First-principles data

Crystal; Space group; System; Functional; Result
C11b Ti2Pd; -; W(Ti) center, 1 out of 18; optB86b-vdW; density of states within about 0.4 eV of the Fermi energy 0.861 states/eV per atom
LaPdMnGe2; I-4m2; neutral Pd interstitial, 25-atom cell; PBEsol; "density of states within about 0.4 eV of the Fermi energy 0.609 states/eV per atom; spin polarization near the Fermi level -6.64 %; net magnetic moment of the simulation cell (spin only) 17.69 μ_B; maximum site-projected spin moment 3.362 μ_B"
Hf5Co2Pt; Fmmm; Pd(Pt) center, 1 out of 4; HSE06; density of states within about 0.4 eV of the Fermi energy 0.714 states/eV per atom
MgCu4Sn-type MgLaNi4; -; neutral V(Mg) center, 24 atoms/cell; r2SCAN; density of states within about 0.4 eV of the Fermi energy 0.839 states/eV per atom
Nb5Ir4Zn; P4/mmm; -; r²SCAN+SOC; density of states within about 0.4 eV of the Fermi energy 0.781 states/eV per atom
Ru2Co3; P3m1; Pd substituting for Co (site 4 of 6), 5.56% Pd; r2SCAN; "density of states within about 0.4 eV of the Fermi energy 0.904 states/eV per atom; spin polarization near the Fermi level -32.94 %; net magnetic moment of the simulation cell (spin only) 30.23 μ_B; maximum site-projected spin moment 1.984 μ_B"
MgHfBi; I4/mmm; -; mBEEF; density of states within about 0.4 eV of the Fermi energy 0.428 states/eV per atom
LaRhZn11; P-1; -; r²SCAN+SOC; density of states within about 0.4 eV of the Fermi energy 0.346 states/eV per atom